TlPrS2 [R-3m] / DFT (PBEsol) (remark: doubtful: the run may have ended in a false, metastable or unconverged electronic or spin state) / density of states within about 0.2 eV of the Fermi level 1.999 states/eV per atom / mean Fermi velocity 0.478 10⁵ m/s
TiMoReS6 [P3m1] / r2SCAN+rVV10 (remark: doubtful) / spin polarisation near the Fermi level 38.40 %
GeCu2O4 [C2/c], ε_biax = -0.5% in the (110) plane / HSE06 hybrid DFT / volume 11 Å³/atom
Mg2V2O7 [P-1], +1% uniaxial strain along [010] / r2SCAN meta-GGA (remark: doubtful) / hole mass (harmonic mean over directions) 2.600 m_e